{"formula": "fluorinated α-Al2O3(1-102), F(terminal) 8.2 nm⁻² and F(bridging) 8.2 nm⁻²", "case": "surface O atom (bonded to 3 Al; 2.5 Å below the adsorbate-free surface's top heavy atom; one of 2 alike) beside reacted HfCl4 (split into Cl3Hf (on F) and Cl (on Al)), coverage 0.82 per nm²", "xc": "r²SCAN+rVV10", "remark": "the surface is metastable, as it has a lower form; other products may be lower", "shortest O–Al bond length [angstrom]": 1.76, "O-Al bond length (max) [angstrom]": 1.84}